1. OsRbO₄F in C2/m, #12: HSE calculated band gap 4.22 eV
2. BaUZrS6 in P-31c: r2SCAN+rVV10 calculated band gap 1.26 eV
3. C₁₁H₁₉NO₆ in P1̄, #2: HSE calculated band gap 6.46 eV
4. C9H13ClN2O5 in P-1: HSE calculated band gap 4.05 eV
5. Fe₅CrP₆O₂₄ in R3, #146: HSE calculated band gap 2.51 eV
6. C₅H₄LiNO₃S in P1̄, #2: HSE calculated band gap 5.21 eV
7. C11H10Cl4N2Pd in P-1: r2SCAN+rVV10 calculated band gap 2.55 eV
8. SnPt₆Hf in P4/mmm, #123: HSE calculated band gap 0.00 eV
9. Cr₂Al₃Y₃O₁₂ in Ia3̄d, #230: HSE calculated band gap 4.97 eV
10. Ga₃Ni₂Fe in P4/mmm, #123: r²SCAN calculated band gap 0.00 eV
11. Sn₃ZnAg₁₂ in P4/mmm, #123: r²SCAN calculated band gap 0.00 eV
12. Al₄IrRh₂Co in R3̄m, #166: r²SCAN calculated band gap 0.00 eV
13. Sn₂TeSe in Pmc2₁, #26: HSE calculated band gap 0.83 eV
14. UCaCsCl₆ in P3̄1c, #163: HSE calculated band gap 3.40 eV
15. Fr2IrF6 in I4/mmm: HSE calculated band gap 2.14 eV
16. Pd₅RhCa₆ in Cmmm, #65: r²SCAN calculated band gap 0.00 eV